Task: estimate the optB88-vdW on rev-vdW-DF2 geometries result for an ordered monolayer of the thiol C11H24S (R-SH → RS* + ½ H2, R = undecyl) on bare Ta(110) (4.35 molecules per nm², 1 per cell) (remark: not checked against measurements).
Answer: monolayer formation energy per molecule from the uncoated substrate and the vapor (negative values favorable) -3.87 eV

Task: estimate the DD-r²SCAN result for the oxygen-vacancy pair (O_C–V_Si) in 3C-silicon carbide (space group F4̄3m) (lowest formation energy configuration for each q) (remark: the spin is unsure; not checked against measurements).
Answer: relaxation volume ΔV_rel of the 0 charge state -1.2 Å^3, slope of the defect formation energy versus biaxial strain in the (001) plane (tensile positive) for charge state 0 24 meV/%, strain derivative of the defect formation energy for uniaxial stress along [110] (tensile strain positive), charge state 0, minimum over defect orientations -21 meV/% and maximum ∂E_form/∂ε over orientations, uniaxial tension along [110] with lateral relaxation, charge state 0 47 meV/%

Task: estimate the hybrid DFT (HSE06) result for the phosphorus-vacancy pair (P_In–V_In) in indium phosphide (charge 0, spin 1/2, about Cs symmetry, nucleus: P with 4 In at 2.56 to 2.58 Å, 4.07 Å from the atom with the most spin, mean of 2 alike) (remark: a lower, rearranged state exists).
Answer: atomic spin population (Voronoi partitioning) 0.040 electrons, net s-electron spin within the atom's projector augmented-wave sphere 0.002 electrons and site-projected net spin of p character (PAW sphere) 0.023 electrons

Task: estimate the r²SCAN ΔSCF on r²SCAN+rVV10 geometries result for a surface Zr atom (bonded to 5 O, and to F of the adsorbate; 0.7 Å below the adsorbate-free surface's top heavy atom) beside the adsorbed product of the step WF5* → WF4* + F* (earlier: WF6 dissociates at its bond to F) on clean m-ZrO₂(1̄11) (adsorbed at an areal density of 0.75/nm²) (remark: its lab check passed, but had no case like this; the product may have lower forms; less sure for a transition metal in a compound).
Answer: Zr 3d5/2 chemical shift referenced to the substrate's own Zr 3d5/2 line 0.00 eV, initial-state contribution to the substrate-referenced zirconium 3d5/2 binding-energy shift -0.23 eV and final-state term of ΔE_B(Zr 3d5/2) relative to the substrate peak 0.23 eV

Q: What does hybrid DFT (HSE06) give for model 2 of a normal Si-Si bond with 2 extra Cl atoms near the SiO₂/Si(001) interface (depth in Si = 1.9 Å, relative to interface 1) (remark: one site in one model; its depth differs with its charge)?
A: The net spin moment, q = 0 is 0.00 μ_B.

Q: What does PBEsol on HSE06 geometries give for an O vacancy with added H and F (charge +2; 0.3 Å into the amorphous InGaZnO4 from the interface; nearest its centre are F at 1.0 Å, Si at 1.4 Å and O at 1.6 Å) in a stack of amorphous SiO2 on amorphous InGaZnO4 (remark: atoms' shifts narrowly missed their lab check; one small model of the interface; includes a wider rearrangement of the stack)?
A: The defect-induced initial-state Si 2p core-level shift for one atom 1.4 Å from the defect center is 1.15 eV, the defect-induced initial-state O 1s core-level shift for one atom 1.6 Å from the defect center is 1.87 eV, the defect-induced initial-state O 1s core-level shift for one atom 2.5 Å from the defect center is 0.81 eV, the defect-induced initial-state O 1s core-level shift for one atom 2.7 Å from the defect center is 0.65 eV, the defect-induced initial-state Zn 2p core-level shift for one atom 2.7 Å from the defect center is 0.64 eV and the defect-induced initial-state O 1s core-level shift for one atom 2.8 Å from the defect center is 0.82 eV.

Q: What does hybrid DFT (HSE06) give for an O vacancy in the interfacial region of orthorhombic HfO₂(100) on amorphous SiO₂ (o-HfO₂, 0.3 Å from interface 1, 2×Hf + 1×Si coordination) (remark: one site in one model; this method missed its lab check; includes rebonding)?
A: The mass-weighted structural difference between the equilibrium geometries in charge states +2 and 0 is 12.9 amu^½ Å.

Q: What does ωB97M-V//ωB97X-D3(BJ) give for the gas-phase protolysis CoCl2 + (CH3)3CNH2 → Co((CH3)3CNH)Cl + HCl (remark: this method missed its lab check on transition metals' reaction enthalpies)?
A: The ΔH_r(T = 298 K) is 82.8 kJ mol⁻¹, the reaction Gibbs free energy (T = 100 °C, p = 1 bar) is 85.0 kJ mol⁻¹, the reaction Gibbs free energy (T = 200 °C, p = 1 bar) is 85.9 kJ mol⁻¹, the reaction Gibbs free energy (T = 300 °C, p = 1 bar) is 86.6 kJ mol⁻¹ and the reaction Gibbs free energy (T = 400 °C, p = 1 bar) is 87.4 kJ mol⁻¹.

Task: estimate the RPBE + defect scattering theory result for O at a vacancy of Pt near Pt on Al's site in platinum dialuminide (space group Fm3̄m) (remark: not checked against measurements).
Answer: Δρ_0/c in the dilute limit 17.1 μΩ cm per at.%

Task: estimate the PBEsol on HSE06 geometries result for the carbon-carbon pair (C_O–C_O) in ferroelectric orthorhombic hafnium oxide (charge -1, spin 1/2, on the O site with 4 Hf at a mean 2.18 Å and the O site with 4 Hf at a mean 2.18 Å, about C1 symmetry, nucleus: O with 4 Hf at 2.12 to 2.22 Å, 2.83 Å from the atom with the most spin) (remark: the electron may be partly the host's own).
Answer: isotropic ¹⁷O hyperfine constant A_iso -5.86 MHz, ¹⁷O dipolar hyperfine coupling T (A∥ = a_iso + 2T) -1.62 MHz, ¹⁷O C_Q -1.37 MHz and atomic spin population (Voronoi partitioning) 0.012 electrons

Q: What does transition-state theory with Eckart tunneling on CCSD(T)//ωB97X-D3(BJ) give for the ligand redistribution InF₃(g) + SiCl₄(g) → InClF₂(g) + SiCl₃F(g) (remark: not checked against measurements; part of the path wasn't followed, so the barrier may be higher; overstated, as the saddle lies below the reactants; its basis overbinds saddles with such heavy atoms, so the barrier is probably too low)?
A: The log₁₀ of the rate coefficient in cm³ molecule⁻¹ s⁻¹ at 100 °C in the high-pressure limit is -11.4, the log₁₀ of the rate coefficient in cm³ molecule⁻¹ s⁻¹ at 200 °C in the high-pressure limit is -12.0, the log₁₀ of the rate coefficient in cm³ molecule⁻¹ s⁻¹ at 300 °C in the high-pressure limit is -12.4 and the log₁₀ of the rate coefficient in cm³ molecule⁻¹ s⁻¹ at 400 °C in the high-pressure limit is -12.7.

Task: estimate the HSE06-D3(BJ)//r²SCAN+rVV10 result for the reaction O-SiH2Me* + O3 → O-SiHMe(OOOH)* (oxidant's insertion; following O-H* + SiH3Me → O-SiH2Me* + H2; the grafted Si is bonded to one O of the surface) on α-cristobalite SiO₂(101) surface with a single-silanol density of 4.9 nm⁻² (periodic surface cell, 1.63 nm²) (remark: not checked against measurements).
Answer: reactant adsorption energy (negative if bound) -0.27 eV, reaction energy relative to the separated reactants -3.65 eV and reaction energy for the lowest-energy site found, from separated reactants to product -4.02 eV

Task: estimate the LAK on r²SCAN geometries result for a Zn atom (bonded to 6 O; 3.61 Å from the defect) at an O vacancy (charge 0; the missing O was bonded to 1 In and 2 Ga; nearest metals Ga at 1.1 Å, Ga at 1.7 Å, In at 2.6 Å, In at 3.0 Å and Zn at 3.3 Å) in a-InGaZnO (In:Ga:Zn = 2:1:1) (remark: such values missed their lab check; a learned potential made the glass).
Answer: ⁶⁷Zn quadrupolar coupling constant C_Q 11.5 MHz

Q: What does DFT-PBEsol give for W diffusion along the (21-31) twin boundary in hcp Ru (remark: the same calculation in r2SCAN missed its lab check)?
A: The activation enthalpy of diffusion in the [1̄21̄3̄] direction, including any defect formation enthalpy is 3.32 eV, the activation energy including any defect formation (in the plane, perpendicular to [-12-1-3]) is 3.55 eV, the activation energy difference relative to bulk diffusion, along the easiest direction is -2.23 eV and the ΔQ + E_seg for the direction of lowest activation energy, with ΔQ = Q_gb − Q_bulk is -2.50 eV.

Task: estimate the hybrid DFT (HSE06) result for an O vacancy holding one H in amorphous In-Si oxide (In:Si = 14:1) (mean over 8 sites with 4 In around the site, Fermi level at the conduction band minimum, against ½O2 and ½H2) (remark: a learned potential made the glass; not checked against measurements).
Answer: E^f (q = +1) 2.56 eV

Q: What does hybrid DFT (HSE06) give for arsenic in an interstitial position (Asᵢ) in alpha-antimony telluride (remark: an unsure finite-size correction; a lower state may be missing; spin-orbit coupling matters here, and is left out; a charge may not be stable; this method missed its lab check)?
A: The (3+/1-) level relative to the valence band maximum is 0.13 eV and the (3+/1-) level's depth below the conduction band minimum is 0.34 eV.

Q: What does rev-vdW-DF2 give for the fragmentation of surface-bound SiH₃CH₃ into surface-bound CH₃ and SiH₃ on the silicon-terminated (101̄1) face of MoSi₂ in its hexagonal form (remark: not checked against measurements)?
A: The reaction energy with each species adsorbed separately is -0.73 eV.

Q: What does DFT (r2SCAN) give for Zn on In's site in bixbyite In2O3 (space group Ia-3) (on the In site with 6 O neighbours at a mean 2.19 Å, net spin 1 μB at charge 0 and 0 μB at charge -1, in a metastable form at charge 0) (remark: the same atoms are lower as another defect; such barriers missed their lab check, and real ones can be far lower)?
A: The ΔE_b for electron capture, q = 0 (classical, from potential energy curves along the configuration coordinate) is 0.16 eV.

Q: What does rev-vdW-DF2//r²SCAN+rVV10 give for CF₂ adsorption on GaN(0001) with Cl coverage of three quarters relative to the top Ga atoms (intact molecule, surface coverage 0.95 nm^-2) (remark: not checked against measurements; the slab has an unscreened polarization field; a bond of the surface opens)?
A: The binding energy to the surface (negative if bound) is -0.75 eV.

Task: estimate the DD-PBE0 result for amorphous indium gallium zinc oxide (In:Ga:Zn = 2:1:2 in atomic ratio) with interstitial oxygen (at a site where it rests at charge 0 as a peroxide ion, with O bonded to Zn at 1.99 Å, Zn at 2.05 Å, and O bonded to Ga at 2.10 Å, In at 2.24 Å, Zn at 2.25 Å, Fermi level at the conduction band minimum, against ½O2) (remark: a learned potential made the glass; not checked against measurements, and a related check on crystals missed; one site in one model).
Answer: E^f (q = -2) -1.58 eV

Q: What does r²SCAN+rVV10 give for a phosphorus-on-cadmium substitution (P_Cd) in cadmium telluride?
A: The minimum P–Te interatomic distance in charge state 0 is 2.64 Å and the magnitude of the P displacement from its lattice site for defect charge 0 is 0.71 Å.

Task: estimate the hybrid DFT (HSE06) result for interstitial F near the interface of HfO2/SiO2 on Si(001) (model 2) (0.2 Å into the amorphous SiO2 from interface 3, the second interface of SiO2 with HfO2, bonded to 1 Hf at charge -1) (remark: one site in one model; shallow levels aren't counted).
Answer: stable defect charge state q from VBM to CBM of Si -1 e

Q: What does hybrid DFT (HSE06) give for Pca2₁ Hf₀.₅Zr₀.₅O₂ with La on 12.5% and Mo on 6.25% of the cation sites (fully relaxed (zero stress), one Hf₁₃Zr₁₃La₄Mo₂O₆₄ SQS realization, single ferroelectric domain, Voigt axes 1 ∥ long lattice vector and 3 ∥ P counted from fluorite) (remark: not checked against measurements; the polar phase is strongly distorted)?
A: The second-order elastic constant C11 is 106 GPa, the second-order elastic constant C22 is 316 GPa, the second-order elastic constant C33 is 289 GPa, the second-order elastic constant C23 is 108 GPa, the second-order elastic constant C13 is 8 GPa and the second-order elastic constant C12 is 76 GPa.

Task: estimate the DFT (r2SCAN) result for an In atom (bonded to 5 O; 3.37 Å from the defect) at an O vacancy with one H 2.4 Å away (charge -1; as H on metal; the missing O was bonded to 1 In and 2 Zn; the metals nearest to the vacant site are Zn at 1.5 Å, Zn at 1.6 Å, In at 2.4 Å, Zn at 2.8 Å and Zn at 2.9 Å) in a-InGaZnO (In:Ga:Zn = 5:1:6) (remark: such values missed their lab check, which had only other elements; a learned potential made the glass; it may ionize in a larger cell; metals trap two of the electrons, and in HSE06 such forms are almost never as stable as charge +1).
Answer: ¹¹⁵In quadrupolar coupling constant C_Q 277 MHz and quadrupolar asymmetry parameter η_Q 0.20

Task: estimate the r²SCAN-D4//ωB97X-D3(BJ) result for the oxidative addition of HBr to Rh(acac)(CO) to form RhH(acac)Br(CO) in the gas phase (acac: acetylacetonate) (remark: the same calculation in ωB97M-V missed its lab check on transition metals' reaction enthalpies).
Answer: ΔH_r(T = 298 K) -164.6 kJ mol⁻¹

Q: What does HSE06 ΔSCF on r²SCAN+rVV10 geometries give for a Hf atom (bonded to 4 Cl, and to F of the surface) of intact adsorbed HfCl4 on fluorinated anatase TiO2(101), with 5.2 terminal F and 5.2 bridging F per nm² (coverage 0.86 per nm²) (remark: not checked against measurements; less sure for a transition metal in a compound)?
A: The Hf 4f7/2 core-level shift with respect to Hf bound to 4 Cl atoms in gaseous HfCl₄ is -1.32 eV.

Q: What does HSE06 band edges on the r²SCAN+rVV10 line-up give for a short-circuited Mo(110)/Hf₀.₅Zr₀.₅O₂(001)/Mo(110) capacitor with a polar Pca2_1 film (8-cation-plane ordered-alloy film, bcc Mo electrodes strained to the film's in-plane lattice, abrupt monodomain model, P referenced to cubic fluorite, top electrode's interfacial plane replaced by Pt, polarization directed toward the top interface) (remark: this method missed its lab check; an electrode reconstructed)?
A: The Φ_n (P pointing away from the interface) is 2.27 eV, the conduction-band offset from the electrode Fermi level (P toward the interface) is 3.64 eV, the hole barrier height for polarization directed away from the interface is 3.55 eV and the Schottky barrier for holes Φ_Bp (P toward the contact) is 2.18 eV.

Q: What does DFT (r2SCAN) give for the silicon-titanium pair (Si_N–Ti_Si) in beta-silicon nitride (lowest formation energy configuration for each q) (remark: not checked against measurements)?
A: The (1+/0) level relative to the valence band maximum is 2.14 eV, the pressure coefficient of the (+1/0) charge transition level with respect to the valence band edge is -80 meV/GPa and the rate of change with pressure of E_C − E_T for the (+1/0) level is 94 meV/GPa.

Task: estimate the binary-encounter-Bethe (BEB) theory on Hartree-Fock orbitals with an ωB97M-V threshold result for gaseous In(NMe2)2 (name: bis(dimethylamido)indium) (remark: this method missed its lab check; its ionization threshold is unsure).
Answer: maximum total electron-impact ionization cross section 20.0 Å²

Q: What does DFT (r2SCAN) give for a single interstitial Mg atom in a-Na₂Si₂O₅ (charge state 0, averaged over the lowest-energy site in each cell) (remark: not checked against measurements; a learned potential made the glass)?
A: The insertion energy relative to bulk Mg is -0.19 eV and the solution energy (atomic Mg reference) is -1.90 eV.

Q: What does RPBE on rescaled r²SCAN geometries give for P trapped at a vacancy of Ir in IrSi (space group Pnma) (P next to 5 Ir, one Si atom moved from its own site to a site of Ir) (remark: not checked against measurements; the lowest interstitial has a host atom off its site, which may take a high barrier to reach; in the undisturbed crystal it would dissolve less, bind to vacancies more strongly and perhaps move faster)?
A: The vacancy trapping energy of interstitial phosphorus neglecting zero-point energy (positive when trapping is favorable) is 1.79 eV and the zero-point-corrected vacancy binding energy E_bind of interstitial P (ZPE from r2SCAN, positive when binding is favorable) is 1.79 eV.

Task: estimate the RPBE//rev-vdW-DF2 result for the reaction (CH3)2NNH2* → N(CH3)2* + NH2* on Mo(110) precovered with 2.9 (CH3)3CN per nm² (1.75 nm² cell) (remark: the reactant is unbound in this method, so this means little).
Answer: barrier height from the adsorbed reactant to the transition state 0.77 eV